{"formula": "Ag3SnP7", "sg": "P21/m, monoclinic", "case": "(100) slab, top layer Ag2Sn, then 3 P, from the bulk band edges", "xc": "DFT (r2SCAN)", "electron affinity [eV]": 4.27}
{"formula": "Fe2P2O7", "sg": "P-1, triclinic", "case": "(010) slab, top layer 2 O, then Fe", "xc": "r²SCAN+U", "Fe magnetic moment (topmost sites, within atomic spheres) [μB]": 3.38}
{"formula": "Ta3Sn", "sg": "Pm-3n", "case": "neutral Ta vacancy, Ta-rich", "xc": "DFT (r2SCAN)", "formation energy without structural relaxation [eV]": 2.44, "total magnetic moment change ΔM [μB]": 0.0}
{"formula": "TaN", "sg": "P-6m2, hexagonal", "case": "helium diffusing interstitially, WC-type", "xc": "DFT (r2SCAN)", "migration barrier height along [0 0 1] [eV]": 1.13, "upper-bound estimate of the three-dimensional migration energy barrier [eV]": 2.53}
{"formula": "La3Pd4Zn4", "sg": "Immm, orthorhombic", "case": "neutral palladium vacancy (V_Pd), site 4i at 0 0 0.22, Pd-rich", "xc": "DFT (r2SCAN)", "formation energy E_f [eV]": 1.79}
{"formula": "ZnTe", "sg": "F-43m", "case": "Tb on Zn's site, in the growth that favours it most", "xc": "r²SCAN+rVV10 with HSE06 band edges", "energy of defect formation with the Fermi level at the gap centre [eV]": 1.80}
{"formula": "GdRh3B2", "sg": "P6/mmm, hexagonal", "case": "(0001) slab, top layer a half-occupied layer of Rh, then GdB2", "xc": "DFT (r2SCAN)", "Gd magnetic moment (topmost sites, within atomic spheres) [μB]": 7.01}
{"formula": "α-BiTaO4", "case": "tantalum vacancy (V_Ta), in the growth that favours it most", "xc": "r²SCAN with HSE06 band edges", "energy of defect formation with the Fermi level at the gap centre [eV]": 4.57}
{"formula": "baddeleyite-type HfO2", "case": "indium-zirconium pair (In_Hf–Zr_Hf)", "xc": "PBE0", "trap level Et − Ev (+1/0) [eV]": 0.69, "trap level Et − Ev (0/-1) [eV]": 0.94}
{"formula": "Ca3Ge2P4", "sg": "P21/c, monoclinic", "case": "(10-1) slab, top layer Ge, then GeP", "xc": "DFT (r2SCAN)", "mean tensile surface stress (τ11 + τ22)/2 [N/m]": 0.6}
{"formula": "AgHg2AlS4", "sg": "I-42m, tetragonal", "case": "aluminum on the mercury site (Al_Hg)", "xc": "r²SCAN with HSE06 band edges", "trap level Et − Ev (+1/0) [eV]": 1.56, "trap depth Ec − Et (+1/0) [eV]": 0.01}
{"formula": "HfxZr1−xSe3 (x = 0.75)", "sg": "P21/m, monoclinic", "case": "chemically disordered alloy", "xc": "r²SCAN+rVV10", "heat of mixing [meV per atom]": 0.0, "symmetric Margules parameter W [eV per shared site]": 0.000, "density [g cm⁻³]": 6.88, "volume expansion relative to Vegard's rule [%]": 0.1}
{"formula": "YOF", "sg": "R-3m, rhombohedral", "case": "diffusion of the Fe_Y-V_Y complex, rhombohedral, -3 charge state, unpaired electrons: 5", "xc": "hybrid DFT (HSE06)", "migration barrier in the (0 0 1) plane [eV]": 3.07, "highest saddle-point energy for solute jumps [eV]": 2.50}
{"formula": "AsSF", "sg": "P21/m, monoclinic", "case": "sulfur on the fluorine site (S_F)", "xc": "r²SCAN+rVV10 with HSE06 band edges", "unpaired electron count at charge +1": 0.00, "unpaired electron count at charge 0": 1, "unpaired electron count at charge -1": 0.00}
{"formula": "La3Ta2N6", "sg": "I4/mmm", "case": "(103) surface, ending in La over 2 N", "xc": "DFT (r2SCAN)", "mean tensile surface stress (τ11 + τ22)/2 [N/m]": 2.2}
{"formula": "PrZnSbO", "sg": "P4/nmm, tetragonal", "case": "(001) slab, top layer a half-occupied layer of Zn, then Sb", "xc": "DFT (r2SCAN)", "outward displacement of the outermost Zn atoms relative to the slab centre [Å]": -0.94}
{"formula": "ordered ZnSe0.875S0.125", "sg": "F-43m, cubic", "case": "fluorine dopant on a sulfur site (F_S)", "xc": "DD-RSH-CAM", "trap level Et − Ev (+1/-1) [eV]": 2.49, "trap depth Ec − Et (+1/-1) [eV]": 0.62}
{"formula": "Nb2Ir2GaSb", "sg": "I-42d, tetragonal", "case": "arsenic dopant on an antimony site (As_Sb), in the growth that favours it most", "xc": "r²SCAN with HSE06 band edges", "E_form at the VBM (q = 0) [eV]": 0.12}
{"formula": "AgAuTeSe3", "sg": "P21/m, monoclinic", "case": "bromine dopant on a selenium site (Br_Se), site 4f at 0.06 0.01 0.29, in the growth that favours it most", "xc": "r²SCAN+rVV10 with HSE06 band edges", "remark": "further charges may be stable", "energy of defect formation with the Fermi level at the gap centre [eV]": 1.43}
{"formula": "CuBi", "sg": "Pmma", "xc": "r²SCAN+rVV10", "E_exfol [meV Å⁻²]": 29.8, "E_exfol/atom [meV per atom]": 80, "Fermi-level DOS of the isolated layer [per eV per atom]": 0.28, "monolayer WF [eV]": 3.91, "single-layer thickness (outermost atoms, center to center) [Å]": 4.94}
{"formula": "CaY2ZrO6", "sg": "R3", "case": "(11-20) surface, ending in O over O and O, from the bulk band edges", "xc": "DFT (r2SCAN)", "electron affinity [eV]": 1.41}
{"formula": "La2Rh3Ir", "sg": "R-3m, rhombohedral", "case": "(10-11) slab, top layer a half-occupied layer of Rh, then La", "xc": "DFT (r2SCAN)", "outward displacement of the outermost Rh atoms relative to the slab centre [Å]": -0.12}
{"formula": "TaI2Cl2", "sg": "Immm, orthorhombic", "case": "chlorine vacancy (V_Cl), in equilibrium with the phases into which the crystal would decompose", "xc": "r²SCAN+rVV10 with HSE06 band edges", "E_form at the VBM (q = +1) [eV]": -0.08, "E_form at the VBM (q = 0) [eV]": 1.29}
{"formula": "Fe2Ga2S5", "sg": "P63/mmc", "xc": "r²SCAN+rVV10", "atomic volume [Å³ per atom]": 18.8}